Simulation summary

formula & symmetry & method & density of states within about 0.2 eV of the Fermi level [states/eV per atom] \\
\hline
AuIr$_2$Zn$_3$ & P4/mmm & WC & 0.298 \\